Calculated properties

an intermediate of the gas-phase ligand exchange Ti(CH3)Cl3 + Al(C2H5)3 → Ti(C2H5)(CH3)Cl2 + Al(C2H5)2Cl, singlet, with both the old and the new bonds | ωB97M-V//ωB97X-D3(BJ) (remark: not checked against measurements) | relative enthalpy ΔH at 298 K (isolated reactants taken as zero) -41.0 kJ/mol
TaP [I4₁md, No. 109], freestanding 1.14 nm thick membrane with (001) surface orientation, made, 8-atomic-layer slab with different top and bottom surfaces, ordered adsorption of F at 9 atoms nm⁻² on the Ta-terminated top, at 300 K, in-plane transport along the better-conducting <100> direction, site-projected within atomic spheres | r2SCAN | G_layer/G_total (ballistic, layer 6 from the top, P) 1.9 % | G_layer/G_total (ballistic, layer 7 from the top, Ta) 11.8 % | G_layer/G_total (ballistic, layer 8 from the top, P) 8.2 %
SiHCl₂ on Si-terminated CoSi₂(111) with 9.0 Cl atoms per nm² preadsorbed, periodic surface cell of 1.12 square nanometres | rev-vdW-DF2 (remark: may include a further rebuilding of the surface) | Bader charge on the adsorbate (net) -0.06 e | work-function difference between the surface with and without the adsorbate -0.27 eV | highest harmonic vibrational frequency of the adsorbate 2121 cm^-1
fluorinated monoclinic ZrO₂(1̄11) surface at a F coverage of 18.0 nm⁻², reaction Zr(C2H5)* + F* + C2H6(g) → Zr(C2H5)2* + HF(g) at a top Zr atom (originally bonded to 6 F; already out on the surface, 6.4 Å from its lattice site), with surface reconstruction, 1.33 nm² surface cell | RPBE//r2SCAN+rVV10 (remark: not checked against measurements; includes a rearrangement of the surface; the surface has many rebuilt forms, and lower ones may exist; the surface is metastable, as it has a lower form) | ΔE_uptake of the ligand 1.66 eV
antiparallel bilayer of CdI2-type ZnBr2 on PtSe2 midway between AbC AcB and AbC BaC stacking, anion positions in capital letters, lowest plane first, strained to remove the lattice mismatch | HSE06-D3(BJ) on r2SCAN+rVV10 geometries (remark: not checked against measurements; sensitive to the layer spacing, which this method didn't relax) | E_tot − E_tot(AbC AcB stacking) 19.35 meV per unit cell
gaseous Fe(C4H6)(CO), name: (butadiene)(carbonyl)iron | binary-encounter-Bethe (BEB) theory on G0W0 levels//ωB97X-D3(BJ) (remark: not checked against measurements; spin-contaminated) | Maxwellian electron-impact ionization rate coefficient at T_e = 2 eV 9.1e-16 m³/s | Maxwellian electron-impact ionization rate coefficient at T_e = 3 eV 5.2e-15 m³/s | Maxwellian electron-impact ionization rate coefficient at T_e = 5 eV 2.7e-14 m³/s | Maxwellian electron-impact ionization rate coefficient at T_e = 10 eV 1.3e-13 m³/s
perovskite BaTiO₃ supercell of 8 formula units with 1 Ti replaced by Zn and another 2 by Nb, lowest-energy configuration found, zero stress, space group Cm, pseudocubic axes with a ≤ b ≤ c | LDA (remark: the same calculation in r2SCAN+rVV10 missed its lab check; the cell is polar, so this may be a frozen ferroelectric's response) | frequency of the soft mode polarized along a 93 cm^-1 | soft-mode wavenumber along b 93 cm^-1 | polar soft-mode frequency ω_SM along c 106 cm^-1 | soft-mode share of the a-axis lattice permittivity 0.15 | soft-mode fraction of the ionic dielectric constant along b 0.15 | proportion of the ionic dielectric response along c arising from the soft phonon 0.14
amorphous HfO2 with 6.7 F per nm², surface Hf atom (bonded to 6 O, and to F of the adsorbate; 3.7 Å below the adsorbate-free surface's top heavy atom) beside intact adsorbed WF6, coverage 0.84 per nm² | HSE06 ΔSCF on r2SCAN+rVV10 geometries (remark: its lab check passed, but had no case like this; one small patch, and a learned potential made the glass; the surface is metastable, as it has a lower form; its calibration, in a metal, may not carry over; a bond of the surface opens; less sure for a transition metal in a compound) | binding energy E_b of the hafnium 4f7/2 level with respect to the vacuum level of the surface without adsorbates (calibrated to one measured line) 22.25 eV
NH₃ on the Sc/Si-terminated ScSi(010) surface (c < a < b setting) | detailed balance with unit sticking on r2SCAN+rVV10//rev-vdW-DF2 (remark: the same calculation in rev-vdW-DF2 missed its lab check on binding energies) | log10 of the desorption rate constant in s⁻¹ at 200 °C 3.9 | log10 of the desorption rate constant in s⁻¹ at 300 °C 5.7 | log10 of the desorption rate constant in s⁻¹ at 400 °C 6.9
amorphous Al₂O₃ layer between (001)-oriented TaN electrodes, Ta atom (bonded to 6 N at 2.13 to 2.30 Å; 4.4 Å into the electrode from the electrode's outer plane) in a stack | r2SCAN ΔSCF (remark: atoms' shifts narrowly missed their lab check; one small model of the interface; the stack has a lower, rebuilt form) | Ta 4f binding-energy shift from gaseous TaF₅ (Fermi-level reference for the solid, vacuum-level reference for the gas) -11.81 eV | Ta 4f core-level shift relative to the mean binding energy inside the electrode -0.04 eV
ZnO, C-for-O substitution, spin state with total moment 0 μB for defect charge +4 and 1 μB for defect charge +3 | HISS (remark: the same atoms are lower as another defect; one charge is never the lowest (negative U); an unsure charge correction; from an extrapolated curve; such barriers missed their lab check, and real ones can be far lower) | height of the crossing point above the initial-state minimum in the configuration coordinate diagram, electron capture at q = +4 0.04 eV | Marcus-theory energy barrier to electron capture, initial charge +4 0.01 eV | ΔE_b for h⁺ capture (Marcus), initial charge state +3 0.09 eV
amorphous SiO2 with 4.1 OH per nm², band of the symmetric C-H stretch of CH3 bonded to O (the lower in wavenumber of 2 such; one mode per cell) at the reacting site after the step O-H* + O-Hf(OMe)3* → (O)2Hf(OMe)2* + MeOH (earlier: Hf(OMe)4 monomer binds at O-H and loses OMe as MeOH), 1.5 nm² cell | PBEsol (remark: such values missed their lab check in r2SCAN+rVV10; one small patch, and a learned potential made the glass; the product may have lower forms) | harmonic frequency ω 2825 cm^-1
gallium zinc oxide (amorphous, 1 Ga per 5 Zn), Zn atom (bonded to 4 O at 1.88 to 2.14 Å), undefected host, quenched structure no. 3 | r2SCAN (remark: such values missed their lab check; a learned potential made the glass) | ⁶⁷Zn quadrupole coupling constant (C_Q) 27.3 MHz | EFG asymmetry parameter η 0.50
Ru(0001), with a quarter layer of O in hcp hollows (2×2), band of the Ru-C stretch of CH bonded to two C and Ru (mixed with the skeletal bend at CH bonded to two C and Ru; one mode per cell) at the reacting site after the step RuCp2 → Ru(C5H5)* + C5H5*, slab model with a cell area of 1.0 nm² | PBEsol (remark: such values missed their lab check in r2SCAN+rVV10; the product may have lower forms) | harmonic frequency ω 401 cm^-1
θ-Al2O3 [C2/m], F on O's site next to N on O's site, charge +1, spin 1/2, on the O site with 3 Al at a mean 1.83 Å and the O site with 3 Al at a mean 1.79 Å, about C1 symmetry | DD-PBE0 on HSE06 geometries | total spin-up minus spin-down population of the Al atoms 0.00 electrons | total spin-up minus spin-down population of the F atoms 0.00 electrons | total spin-up minus spin-down population of the N atoms 0.87 electrons | total spin-up minus spin-down population of the O atoms 0.13 electrons
Ga dangling bond with N_3 back-bonding and an added Br, near the SiO₂/GaN interface on the polar faces, SiO₂/GaN interface 1, gallium-polar (0001) orientation of the GaN, 0.7 Å into the GaN | r2SCAN (remark: one site in one model; the site was built around H, so may be tight; a lower structure may be missing; the passivant doesn't stay bonded at the defect; the defect moves or rebonds away from this site; not checked against measurements) | binding energy of Br relative to a free Br atom (positive if bound), charge state 0 before and after binding 3.20 eV | binding energy of Br relative to a free Br atom (positive if bound), charge state -1 before and after binding 3.38 eV | energy gain on capture of a neutral Br atom from vacuum (Fermi level at the centre of the GaN gap, positive if exothermic) 2.07 eV | Br removal energy referenced to the free atom at E_F = E_v + E_g of GaN (positive if bound) 3.20 eV
Ta at the Σ7 (321) symmetric tilt boundary with a [1̄11] tilt axis in fcc copper, solute coverage 1.05 atoms/nm² | RPBE (remark: the same calculation in r2SCAN missed its lab check) | segregation energy at the most favorable segregation site, referenced to the lowest-energy bulk Cu site (negative means segregation is favorable) -0.59 eV
HfO₂/GaAs(110) interface with a nearby oxygen vacancy, 4.2 Å into the amorphous HfO₂ from interface 1, the upper (110) face of GaAs against HfO₂, at a site bonded to 4 hafnium atoms | r2SCAN (remark: one site in one model; one charge is only metastable; the glass itself may hold the carrier; the defect moves or rebonds away from this site; includes a wider rearrangement of the stack; a lower structure may be missing; the same calculation in HSE06 missed its lab check) | (+2/0) charge transition level above the VBM of GaAs 1.19 eV
GaN, complex of a vacant N site and an As-for-N substitution, total spin moment of 0 μB in the +3 charge state and 1 μB in the +2 charge state, with a metastable structure in the +2 charge state | HSE06 (remark: one charge is never the lowest (negative U); such values missed their lab check) | FWHM at 0 K of the luminescence from electron capture by a centre of charge +3 0.39 eV
gaseous TaFCl4, name: tetrachlorofluorotantalum | binary-encounter-Bethe (BEB) theory on G0W0 levels//ωB97X-D3(BJ) (remark: not checked against measurements) | 12 eV total electron ionisation (EI) cross-section 0.0553 Å² | 15 eV total electron ionisation (EI) cross-section 1.76 Å² | 20 eV total electron ionisation (EI) cross-section 6.16 Å² | 30 eV total electron ionisation (EI) cross-section 12.1 Å² | 50 eV total electron ionisation (EI) cross-section 17.0 Å² | 70 eV total electron ionisation (EI) cross-section 18.1 Å²
aqueous cleavage of the Si-N bond of SiCl(OH)2-NHSiH3 (a cluster model of nitride with leftover Cl) by OH⁻ with N(CH3)4⁺, explicit solvation by 3 extra waters, 1 molar etchant in preassociated form, associative channel | ωB97M-V/SMD//B3LYP-D4 (remark: this method missed its lab check) | product-complex free energy at 25 °C, referenced to the free reactants -57.5 kJ/mol
aqueous cleavage of the Si-C bond of SiF3-CH=CH2 (a cluster model of a low-k film, as made or after a plasma) by acid hydrolysis with H3O⁺, 3 additional explicit water molecules, 1 M etchant, associative mechanism | ωB97M-V/SMD//B3LYP-D4 (remark: this method missed its lab check; probably too high, as the hydronium must stay beside the bond) | relative Gibbs energy of the pre-reactive complex (25 °C, separated reactants as zero) 36.7 kJ/mol | Gibbs free energy of the intermediate (adduct) relative to the separated reactants at 25 °C 56.6 kJ/mol | Gibbs energy of the second transition state relative to the separated reactants (Si-O forms, Si-C breaks and 2 H transfers, 25 °C) 148.4 kJ/mol | product-complex free energy at 25 °C, referenced to the free reactants -35.3 kJ/mol
InGaZnO₄ (amorphous, quench rate = 3 K/ps), Ga atom (bonded to 4 O; 3.95 Å from the defect) at an O vacancy (charge +2; the missing O was bonded to 1 Ga and 2 Zn; nearest metals Zn at 2.2 Å, Ga at 2.7 Å, Zn at 2.8 Å, Zn at 3.0 Å and Ga at 3.5 Å) | LAK on r2SCAN geometries (remark: such values missed their lab check; a learned potential made the glass; includes a lasting rearrangement of the glass) | ⁷¹Ga NMR quadrupolar coupling parameter C_Q 14.6 MHz
elementary step Al(C₂H₅)₃* → Al(C₂H₅)₂* + C₂H₅* on IrAl(110) (Al/Ir termination) precovered with 3.9 C₂H₅ per nm², periodic surface cell of 1.02 square nanometres | r2SCAN+rVV10//rev-vdW-DF2 (remark: the same calculation in rev-vdW-DF2 missed its lab check on clean surfaces' barriers; an adsorbed state may be short-lived; it may split as it lands) | intrinsic activation energy of the surface step, from the adsorbed reactant 0.12 eV